Simulation summary

GGA-PBEsol gives a (10-10) slab of ordered Hf0.5Zr0.5C (R-3m) (5.7 Å thick layer) an average nearest-neighbor distance ⟨d_NN⟩ of 2.132 Å, a distance between the top and bottom atomic planes of the slab of 4.366 Å and a shortest interatomic distance of 2.115 Å.
GGA-PBEsol predicts that a (111) slab of SnF2 (Fm-3m) (13.4 Å thick layer) (remark: doubtful) has an average nearest-neighbor distance ⟨d_NN⟩ of 2.294 Å, a distance between the top and bottom atomic planes of the slab of 10.74 Å and a shortest interatomic distance of 2.225 Å.
GGA-PBE gives a (001) slab of CuP2 (P21/c) (3.5 Å thick layer) an average nearest-neighbor distance ⟨d_NN⟩ of 2.210 Å, a distance between the top and bottom atomic planes of the slab of 1.725 Å and a shortest interatomic distance of 2.153 Å.
GGA-PBEsol gives a (110) slab of CsCl-type AlIr (4.2 Å thick layer) an average nearest-neighbor distance ⟨d_NN⟩ of 2.583 Å, a distance between the top and bottom atomic planes of the slab of 2.213 Å and a shortest interatomic distance of 2.583 Å.
PBE+D3(BJ) predicts that a nanosheet of In2BiSbTe6 (Cm) (1-layer) has an average nearest-neighbor distance ⟨d_NN⟩ of 2.969 Å, a separation of the outermost nuclei along the surface normal of 7.297 Å, an a-axis lattice constant of 4.271 Å and a cell parameter along the b axis of 7.330 Å.
GGA-PBEsol gives a (110) slab of Heusler AlCu2Zr (8.7 Å thick layer) an average nearest-neighbor distance ⟨d_NN⟩ of 2.629 Å, a distance between the top and bottom atomic planes of the slab of 6.623 Å and a shortest interatomic distance of 2.623 Å.
GGA-PBE predicts that the (11-20) surface of NiAuSn2 (P-3m1) (8.3 Å film) has an average nearest-neighbor distance ⟨d_NN⟩ of 2.617 Å, a distance between the top and bottom atomic planes of the slab of 6.359 Å and a shortest interatomic distance of 2.571 Å.
GGA-PBE predicts that a (10-10) slab of WN (P63mc) (5.1 Å thick layer) has an average nearest-neighbor distance ⟨d_NN⟩ of 1.919 Å, a distance between the top and bottom atomic planes of the slab of 3.473 Å and a shortest interatomic distance of 1.919 Å.
GGA-PBEsol gives the (10-10) surface of hcp Ru (P63/mmc) (4.7 Å film) an average nearest-neighbor distance ⟨d_NN⟩ of 2.560 Å, a distance between the top and bottom atomic planes of the slab of 2.810 Å and a shortest interatomic distance of 2.560 Å.
DFT-LDA predicts that a (100) slab of InSc2Y2N5 (C2/m) (4.7 Å thick layer) has an average nearest-neighbor distance ⟨d_NN⟩ of 2.062 Å, a distance between the top and bottom atomic planes of the slab of 3.539 Å and a shortest interatomic distance of 1.990 Å.
DFT-LDA gives a (11-20) slab of BiGaZnNi (P3m1) (8.1 Å thick layer) an average nearest-neighbor distance ⟨d_NN⟩ of 2.417 Å, a distance between the top and bottom atomic planes of the slab of 6.949 Å and a shortest interatomic distance of 2.306 Å.
GGA-PBEsol gives a (100) slab of ordered Hf0.5Ti0.5O2 (I-4m2) (3.9 Å thick layer) an average nearest-neighbor distance ⟨d_NN⟩ of 1.896 Å, a distance between the top and bottom atomic planes of the slab of 3.214 Å and a shortest interatomic distance of 1.783 Å.
rev-vdW-DF2 predicts that a nanosheet of BN (P-6m2) (1-layer) has an average nearest-neighbor distance ⟨d_NN⟩ of 1.449 Å, a separation of the outermost nuclei along the surface normal of 0.000 Å and an a-axis lattice constant of 2.509 Å.
GGA-PBE predicts that a (100) slab of SnLa2S5 (Pbam) (11.9 Å thick layer) has an average nearest-neighbor distance ⟨d_NN⟩ of 2.689 Å, a distance between the top and bottom atomic planes of the slab of 10.85 Å and a shortest interatomic distance of 2.494 Å.
GGA-PBE gives a (100) slab of Al4CuPt (I422) (12.3 Å thick layer) an average nearest-neighbor distance ⟨d_NN⟩ of 2.531 Å, a distance between the top and bottom atomic planes of the slab of 10.76 Å and a shortest interatomic distance of 2.478 Å.
GGA-PBEsol predicts that the (010) surface of GaAlAs2 (Cm) (10.0 Å film) has an average nearest-neighbor distance ⟨d_NN⟩ of 2.441 Å, a distance between the top and bottom atomic planes of the slab of 8.443 Å and a shortest interatomic distance of 2.408 Å.
GGA-PBE predicts that a (010) slab of ordered Li2Ge0.5Si0.5S3 (Cm) (5.9 Å thick layer) has an average nearest-neighbor distance ⟨d_NN⟩ of 2.240 Å, a distance between the top and bottom atomic planes of the slab of 3.849 Å and a shortest interatomic distance of 2.092 Å.
GGA-PBEsol predicts that a (110) slab of GaAgTe2 (I-42d) (4.5 Å thick layer) has an average nearest-neighbor distance ⟨d_NN⟩ of 2.583 Å, a distance between the top and bottom atomic planes of the slab of 3.352 Å and a shortest interatomic distance of 2.536 Å.
GGA-PBE predicts that a (110) slab of NiFe2Ru (P4/mmm) (4.2 Å thick layer) has an average nearest-neighbor distance ⟨d_NN⟩ of 2.449 Å, a distance between the top and bottom atomic planes of the slab of 2.336 Å and a shortest interatomic distance of 2.436 Å.
GGA-PBE predicts that a (110) slab of chalcopyrite GaAgSe2 (8.6 Å thick layer) has an average nearest-neighbor distance ⟨d_NN⟩ of 2.455 Å, a distance between the top and bottom atomic planes of the slab of 7.495 Å and a shortest interatomic distance of 2.331 Å.
PBE+D3(BJ) gives a nanosheet of ordered GaSe0.5S0.5 (P-3m1) (1-layer) an average nearest-neighbor distance ⟨d_NN⟩ of 2.411 Å, a separation of the outermost nuclei along the surface normal of 4.726 Å and an a-axis lattice constant of 3.680 Å.
GGA-PBEsol predicts that a (11-20) slab of WZrC2 (P-6m2) (4.6 Å thick layer) has an average nearest-neighbor distance ⟨d_NN⟩ of 2.050 Å, a distance between the top and bottom atomic planes of the slab of 3.179 Å and a shortest interatomic distance of 1.979 Å.
GGA-PBEsol gives a (110) slab of zinc-blende ZnSe (4.0 Å thick layer) an average nearest-neighbor distance ⟨d_NN⟩ of 2.364 Å, a distance between the top and bottom atomic planes of the slab of 2.386 Å and a shortest interatomic distance of 2.364 Å.
GGA-PBEsol predicts that a (11-20) slab of MoNbN2 (P-6m2) (5.8 Å thick layer) has an average nearest-neighbor distance ⟨d_NN⟩ of 2.070 Å, a distance between the top and bottom atomic planes of the slab of 4.212 Å and a shortest interatomic distance of 2.011 Å.
GGA-PBE predicts that a (10-10)-oriented film of PbPt (around 11 angstroms thick, outermost lead swapped out for antimony) has an average nearest-neighbor distance ⟨d_NN⟩ of 2.799 Å, a separation of the outermost nuclei along the surface normal of 9.462 Å and a minimum distance d_min from a substitution site to any atom in the rest of the slab of 2.787 Å.
GGA-PBEsol predicts that a (10-10)-oriented film of Ga2Ca (around 8 angstroms thick, outermost gallium swapped out for tin) has an average nearest-neighbor distance ⟨d_NN⟩ of 2.848 Å, a separation of the outermost nuclei along the surface normal of 6.968 Å and a minimum distance d_min from a substitution site to any atom in the rest of the slab of 2.839 Å.
GGA-PBEsol gives a (100) slab of GaIn2P3 (I-4m2) (4.0 Å thick layer) an average nearest-neighbor distance ⟨d_NN⟩ of 2.397 Å, a distance between the top and bottom atomic planes of the slab of 2.655 Å and a shortest interatomic distance of 2.288 Å.
GGA-PBE gives a (11-20) slab of WTaN2 (P-6m2) (5.8 Å thick layer) an average nearest-neighbor distance ⟨d_NN⟩ of 2.099 Å, a distance between the top and bottom atomic planes of the slab of 4.228 Å and a shortest interatomic distance of 2.043 Å.
GGA-PBEsol predicts that a (11-20) slab of TaHfCN (R3m) (6.3 Å thick layer) has an average nearest-neighbor distance ⟨d_NN⟩ of 2.105 Å, a distance between the top and bottom atomic planes of the slab of 4.777 Å and a shortest interatomic distance of 2.045 Å.
GGA-PBE predicts that a (001) slab of B1 MgS (13.1 Å thick layer) has an average nearest-neighbor distance ⟨d_NN⟩ of 2.570 Å, a distance between the top and bottom atomic planes of the slab of 10.60 Å and a shortest interatomic distance of 2.509 Å.
GGA-PBEsol predicts that a (010) slab of BiSbSe3 (Cc) (11.2 Å thick layer) has an average nearest-neighbor distance ⟨d_NN⟩ of 2.679 Å, a distance between the top and bottom atomic planes of the slab of 9.656 Å and a shortest interatomic distance of 2.580 Å.
GGA-PBE gives a (110) slab of chalcopyrite InCuTe2 (4.5 Å thick layer) an average nearest-neighbor distance ⟨d_NN⟩ of 2.608 Å, a distance between the top and bottom atomic planes of the slab of 2.777 Å and a shortest interatomic distance of 2.532 Å.